Task: estimate the DFT (r2SCAN) result for HfAuGa (space group P6̄m2).
Answer: formation energy -0.6 eV/atom

Q: What does r2SCAN+rVV10 give for Te₂SO₇ (space group Pmn2₁)?
A: The formation energy is -1.3 eV/atom.